DFT results

Crystal  Symmetry  Theory  Result
molybdenum diphosphide  Cmc2_1  PBEsol  resistivity of a square wire of width 8 nm at 300 K 68.7 μΩ cm
ScTiGe  P4/nmm  PBEsol  resistivity of a square wire of width 8 nm at 300 K 45.9 μΩ cm
Ir3SrB2  P6/mmm  PBEsol  resistivity of a square wire of width 8 nm at 300 K 34.6 μΩ cm
Ni3Nb  P6_3/mmc  PBEsol  resistivity of a square wire of width 8 nm at 300 K 45.1 μΩ cm
Al3CuLa3Ge2  P-62m  PBEsol  resistivity of a square wire of width 8 nm at 300 K 101.9 μΩ cm
TiTaOs2  Fm-3m  PBEsol  resistivity of a square wire of width 8 nm at 300 K 57.0 μΩ cm
LaAu2Si2  I4/mmm  PBEsol  resistivity of a square wire of width 8 nm at 300 K 32.2 μΩ cm
shandite-type Pb2Pd3Se2  -  PBEsol  resistivity of a square wire of width 8 nm at 300 K 132.9 μΩ cm
Ti3GaB2  R3m  PBEsol  resistivity of a square wire of width 8 nm at 300 K 55.1 μΩ cm
SrIr2Si2  I4/mmm  PBEsol  resistivity of a square wire of width 8 nm at 300 K 25.4 μΩ cm
Ru2BaP2  I4/mmm  PBEsol  resistivity of a square wire of width 8 nm at 300 K 42.1 μΩ cm
ScYAs2  P4/mmm  PBEsol  resistivity of a square wire of width 8 nm at 300 K 55.1 μΩ cm
Al2MgBaSi  I4mm  PBEsol  resistivity of a square wire of width 8 nm at 300 K 82.2 μΩ cm
Cu2ScSi2  I4/mmm  PBEsol  resistivity of a square wire of width 8 nm at 300 K 32.2 μΩ cm
Ga3Zr  Pm-3m  PBEsol  resistivity of a square wire of width 8 nm at 300 K 21.9 μΩ cm
NbH  Cccm  PBEsol  resistivity of a square wire of width 8 nm at 300 K 19.9 μΩ cm; ρph(300 K) × density 67.0 μΩ cm g/cm³
Na2MgIn3  P4/mmm  PBEsol  resistivity of a square wire of width 8 nm at 300 K 13.9 μΩ cm
Ga2Zn2La  I4/mmm  PBEsol  resistivity of a square wire of width 8 nm at 300 K 30.9 μΩ cm
Pd4AgInSi  P4/mmm  PBEsol  resistivity of a square wire of width 8 nm at 300 K 21.1 μΩ cm
InPt2Li  I4/mmm  PBEsol  resistivity of a square wire of width 8 nm at 300 K 11.2 μΩ cm
fluorite-type niobium dihydride  -  PBEsol  resistivity of a square wire of width 8 nm at 300 K 22.6 μΩ cm; ρph(300 K) × density 76.4 μΩ cm g/cm³
Pd4LiH3  I-4m2  PBEsol  resistivity of a square wire of width 8 nm at 300 K 12.6 μΩ cm
SnInSr  P6_3mc  PBEsol  resistivity of a square wire of width 8 nm at 300 K 54.8 μΩ cm
WGeSi  P4/nmm  PBEsol  resistivity of a square wire of width 8 nm at 300 K 30.0 μΩ cm
VZrSi  P4/nmm  PBEsol  resistivity of a square wire of width 8 nm at 300 K 34.1 μΩ cm
PdZnBi  F-43m  PBEsol  resistivity of a square wire of width 8 nm at 300 K 25.2 μΩ cm
Na2Tl  Cmcm  PBEsol  resistivity of a square wire of width 8 nm at 300 K 37.5 μΩ cm
In4NiMgLu  P4/mmm  PBEsol  resistivity of a square wire of width 8 nm at 300 K 22.8 μΩ cm
ditantalum silicide  I4/mcm  PBEsol  resistivity of a square wire of width 8 nm at 300 K 39.9 μΩ cm
ZrAs  Fm-3m  PBEsol  resistivity of a square wire of width 8 nm at 300 K 41.7 μΩ cm
ZrSi2  Cmcm  PBEsol  resistivity of a square wire of width 8 nm at 300 K 31.9 μΩ cm
beta-magnesium silver antimonide  -  PBEsol  resistivity of a square wire of width 8 nm at 300 K 90.3 μΩ cm